DFT results

| crystal | system | method | remark | average Bader charge of the cations in cation plane 1 [e] | average Bader charge of the cations in cation plane 2 [e] | average Bader charge of the cations in cation plane 3 [e] | average Bader charge of the cations in cation plane 4 [e] | average Bader charge of the cations in cation plane 5 [e] | average Bader charge of the cations in cation plane 6 [e] |
|---|---|---|---|---|---|---|---|---|---|
| metal-ferroelectric-metal stack of (111)-oriented Pca2_1 Hf0.5Zr0.5O2 and Rh(111) electrodes at zero bias | 6 cation planes thick, ordered alloy, fcc Rh strained to fit the film, abrupt single-domain model, polarization counted from cubic fluorite, polarized from bottom to top, with one O vacancy just above cation plane 1 from the bottom (by its place in the cubic fluorite), on a site that is fourfold in the bulk, one per 45 Å², neutral cell, planes counted from the interface that the polarization points away from | r2SCAN+rVV10 | not checked against measurements | 2.52 | 2.66 | 2.67 | 2.67 | 2.67 | 2.53 |
| Al(111)/w-Al0.67Sc0.33N(0001)/Al(111) capacitor in short circuit | 8 cation planes thick, ordered alloy with zigzag chains of the rarer cation, fcc Al strained to fit the film, abrupt single-domain model, with 1/3 O added for each outermost cation at its top interface, polarized toward the top interface, planes counted from the interface that the polarization points away from | r2SCAN+rVV10 | not checked against measurements; an electrode reconstructed | 2.22 | 2.23 | 2.22 | 2.23 | 2.23 | 2.23 |
| Al(111)/w-AlN(0001)/Al(111) capacitor in short circuit | 8 cation planes thick, fcc Al strained to fit the film, abrupt single-domain model, polarized from bottom to top, with one N moved from the film's outermost layer into the electrode at the top interface, one per 58 Å², neutral cell, planes counted from the interface that the polarization points away from | r2SCAN+rVV10 | not checked against measurements; an electrode reconstructed | 2.40 | 2.40 | 2.40 | 2.40 | 2.40 | 2.40 |
| MFM capacitor of o-phase (Pca21) Hf0.5Zr0.5O2 (001) with its NbN(001) top and bottom electrodes shorted | 8 cation planes thick, ordered alloy, rock-salt NbN strained to fit the film, abrupt single-domain model, polarization counted from cubic fluorite, planes counted from the interface that the polarization points away from | r2SCAN+rVV10 | not checked against measurements; the electrode is strained by up to 6.6%; the film became distorted at an interface | 2.60 | 2.68 | 2.68 | 2.67 | 2.67 | 2.67 |